Ge₂SiSn (No. 156)
functional: HSE06 hybrid DFT
calculated energy separation between the highest filled and lowest empty states: 0.087 eV

Al₃As₃InSb (No. 160), neutral In self-interstitial (Inᵢ), 32-atom cell, from the pure elements
functional: HSE06 hybrid DFT
remark: doubtful: it includes the strain energy of another functional's geometry
defect formation energy: 3.44 eV